Calculated properties

Compound, Symmetry, Method, Highest polar LO phonon frequency [cm^-1]
YF3, Pm-3m, r²SCAN, 568
La4Ti3O12, "R-3, no. 148", r²SCAN, 743
Ge3P4, "P-43m, no. 215", r²SCAN, 386
Tb3WO6(BO3), "P6_3, no. 173", r²SCAN, 1379
BaAl4O7, "C2/c, no. 15", r²SCAN, 1019
ZnGa2Te2S2, "P1, no. 1", r²SCAN and r²SCAN+rVV10, 362
delafossite LaCuO2, -, r²SCAN, 700
NiTi2O5, "Cmcm, no. 63", r²SCAN+U and HSE06, 889